DFT results

| Compound | Functional | Remark | Shortest distance to an Rh atom at the most stable adsorption site [Å] | z_ad − z_top(clean) at the lowest-energy site [Å] | Bader charge in the ground-state adsorption site [e] | abs(μ_spin) on the adatom (Hirshfeld, lowest site) [Bohr magnetons] |
|---|---|---|---|---|---|---|
| a single W adatom on Rh(110) | GGA-PBEsol | the adatom is metastable, as it's lower once it enters or rearranges the surface | 2.41 | 1.12 | 0.75 | 0.00 |